Calculated properties

Compound, System, Functional, Remark, Result
fluorinated α-Al2O3(0001) surface with 15.3 bridging F atoms per nm², "surface Al atom (bonded to 2 F and 3 O, and to Si of the adsorbate; 0.7 Å below the adsorbate-free surface's top heavy atom) beside reacted SiH2 (turned into FH2Si (with F from the slab, on Al)), coverage 0.73 per nm²", HSE06 ΔSCF on r²SCAN+rVV10 geometries, "its lab check passed, but had no case like this; its calibration, in a metal, may not carry over; other products may be lower", Al 2p3/2 XPS peak position on a binding-energy scale zeroed at the adsorbate-free surface's vacuum level and calibrated with one measured line 80.97 eV
pristine NiAl (110) facet, "surface Al atom (bonded to 6 Ni and 2 Al, and to Cl of the adsorbate; 0.2 Å above the adsorbate-free surface's top heavy atom; one of 2 alike) beside intact adsorbed AlCl3, coverage 1.08 per nm²", RPBE ΔSCF on r²SCAN+rVV10 geometries, "its lab check passed, but had no case like this; its calibration, in a metal, may not carry over", "Al 2p3/2 binding energy (referenced to the Fermi level, calibrated to one measured line) 72.92 eV"